DFT results

With DD-RSH-CAM, we obtain for the F interstitial (Fᵢ) in hexagonal molybdenum(IV) telluride (remark: a lower state may be missing; this method missed its lab check) a (+1/-1) thermodynamic transition level above the valence band edge of 0.24 eV and a (+1/-1) thermodynamic transition level below the conduction band edge of 0.90 eV.

Calculations on C-site Ni (Ni_C) in 4H-carborundum (on the 2a site with 4 Si neighbours at a mean 1.89 Å) with DD-RSH-CAM (remark: less sure for a partly filled d or f shell; a charge may not be stable; this method missed its lab check) yield a (-1/-2) thermodynamic transition level above the valence band edge of 3.28 eV and a (-1/-2) thermodynamic transition level below the conduction band edge of 0.06 eV.

With DD-RSH-CAM, we obtain for interstitial C in monoclinic HfO2 (P21/c) (remark: a lower state may be missing; this method missed its lab check) a (+4/+2) thermodynamic transition level above the valence band edge of 2.95 eV and a (+4/+2) thermodynamic transition level below the conduction band edge of 3.83 eV.

Calculations on the Cu interstitial (Cuᵢ) in α-quartz silicon(IV) oxide (P3₂21) (net spin 1 μB at charge 0 and 0 μB at charge -1, in a metastable form at charge -1) with HSE06 (remark: one charge is never the lowest (negative U)) yield a (0/-1) thermodynamic transition level above the valence band edge of 5.80 eV and a (0/-1) thermodynamic transition level below the conduction band edge of 2.02 eV.